DFT results

We ran r2SCAN+U on ThUF9 (No. 89) (remark: the magnetic order is undecided) and found that its net spin moment is 0.09 μB/atom.
We ran r2SCAN on HoAuSb (No. 216) (remark: 4f moments left out) and found that its net spin moment is 0.00 μB/atom.
We ran PBE on GdBS3 (No. 33) and found that its net spin moment is 0.00 μB/atom.
When rocksalt cadmium sulfide is calculated with r2SCAN, the net spin moment is 0.00 μB/atom.
When distrontium cerate (No. 55) is calculated with r2SCAN, the net spin moment is 0.00 μB/atom.
When FeCr(BO3)2 (No. 14) is calculated with r2SCAN+rVV10, the net spin moment is 0.00 μB/atom.
We ran PBE on C15 YIr2 (No. 227) and found that its net spin moment is 0.00 μB/atom.
When vulcanite CuTe (Pmmn) is calculated with r2SCAN, the net spin moment is 0.00 μB/atom.